Computed values

gallium nitride, S_N-Be_Ga complex, charge 0, atom: Be with 3 N at 1.75 to 1.76 Å and 1 S at 2.14 Å, part of the defect
functional: r²SCAN ΔSCF
remark: such values missed their lab check, which had only other elements; functionals differ on Be's initial-state shifts
initial-state component of the Be 1s XPS chemical shift, referenced to beryllium substituting for gallium in the -1 charge state: 0.44 eV
final-state component of the Be 1s CLS (vs. Be_Ga with q = -1): -0.01 eV

wurtzite beryllium oxide in P63mc, V_O-V_Be complex, charge 0, atom: Be with 3 O at 1.54 to 1.56 Å, 2.0 Å from the defect
functional: r²SCAN ΔSCF
remark: such values missed their lab check, which had only other elements; functionals differ on Be's initial-state shifts
Be 1s initial-state CLS vs. defect-free bulk: 0.65 eV
final-state term of the Be 1s CLS (referenced to the defect-free bulk): 0.24 eV